Computed values

According to DFT-PBEsol, C5MoTi2Zr2 (R3m) (biaxially strained by +1.5% in the (0001) plane) has a volume of 11 Å³ per atom.